The (010) surface of Zr2Ti2C3 (C2/m) (4.8 Å film) was studied in PBEsol+DMFT, where its largest long-lived d-shell local moment in the paramagnetic state equals 0.191 Bohr magnetons, its max. d-shell μ_inst equals 1.571 Bohr magnetons and its quasiparticle mass enhancement factor m*/m_b equals 1.116.
Within PBEsol+DMFT, the CoCr₃(001) surface (Cmcm, No. 63) (4.0-Å-thick slab) is found to have a largest long-lived d-shell local moment in the paramagnetic state of 0.979 Bohr magnetons, a max. d-shell μ_inst of 2.364 Bohr magnetons and a quasiparticle mass enhancement factor m*/m_b of 1.932.